Computed values

O5 P1 W1 (Pnma, no. 62) was studied in DFT (PBE) (remark: doubtful), where its density of states within about 0.4 eV of the Fermi level equals 0.362 states/eV per atom.